Calculated properties

With a constant relaxation time in r²SCAN, we obtain for orthorhombic iron diboride [Pnma, no. 62] (temperature: 900) a Seebeck coefficient without doping at 900 K of 48 μV/K.